Simulation summary

With r²SCAN-D4//PBE0-D3(BJ), we obtain for the gas-phase reaction Ta(N(CH3)2)5 → TaH(N(CH3)2)4 + CH3NCH2 (remark: not checked against measurements) a 298 K enthalpy of reaction of 161.7 kJ mol⁻¹.

With CCSD(T)//PBE0-D3(BJ), we obtain for the gas-phase reaction SiMe(NMe2)3 + H2O → Si(NMe2)3(OH) + CH4 a molar enthalpy of reaction, Δ_rH_m, at 298 K of -116.7 kJ mol⁻¹.

Calculations on the vapor-phase oxidative addition (OA) step NiCl2 + SiH4 → NiH(SiH3)Cl2 with PW6B95-D3(BJ)//ωB97X-D3(BJ) (remark: the same calculation in ωB97M-V missed its lab check on transition metals' reaction enthalpies; spin-contaminated; a species has a lower, rearranged form; a species is a high-lying singlet, not what would really form) yield a H(products) − H(reactants) at 298 K of 162.4 kJ mol⁻¹.

With PW6B95-D3(BJ)//ωB97X-D3(BJ), we obtain for gas-phase ligand exchange between Hf(CH3O)4 and Si2H6 to form HfH(CH3O)3 and CH3OSiH2SiH3 (remark: not checked against measurements) a H(products) − H(reactants) at 298 K of 82.9 kJ mol⁻¹.

Calculations on the gas-phase reaction Hf(N(CH3)2)3Cp + SiH3NHSiH3 → Hf(N(SiH3)2)(N(CH3)2)2Cp + HN(CH3)2 (second reactant: a molecular model of an imide bridge; surface modeled: silicon nitride) with r²SCAN-D4//ωB97X-D3(BJ) (remark: not checked against measurements) yield a H(products) − H(reactants) at 298 K of -35.7 kJ mol⁻¹.

With CCSD(T)//ωB97X-D3(BJ), we obtain for the protonolysis reaction Al(CH3)2Cl + (CH3)2NNH2 → Al(CH3N(CH3)NH)(CH3)2 + HCl in the gas phase a H(products) − H(reactants) at 298 K of 59.5 kJ mol⁻¹.

Calculations on the gas-phase reaction AlCl2(NMe2) → AlHCl2 + MeN=CH2 with PBE0-D3(BJ) (remark: not checked against measurements) yield a molar enthalpy of reaction, Δ_rH_m, at 298 K of 193.1 kJ mol⁻¹ and a ΔrS(298 K, 1 bar) of 170 J/(mol K).

Calculations on the gas-phase ligand exchange Ir(EtCp)(chd) + AlH3 → IrH(chd) + AlH2(EtCp) (chd: 1,3-cyclohexadiene) with PW6B95-D3(BJ)//ωB97X-D3(BJ) (remark: not checked against measurements) yield a H(products) − H(reactants) at 298 K of 150.6 kJ mol⁻¹.